A C atom (bonded to H and 2 C; one of 3 alike) of intact adsorbed pyridine on amorphous SiO2 with 4.1 F atoms/nm² (surface coverage 0.69 nm⁻²) was studied in PBEsol ΔSCF on r²SCAN+rVV10 geometries (remark: not checked against measurements; one small patch, and a learned potential made the glass; the surface is metastable, as it has a lower form), where its core-level C 1s binding-energy shift (relative to C bonded to H and 2 C in gaseous pyridine, 1.39 and 1.39 Å from its heavy neighbours) equals 0.87 eV.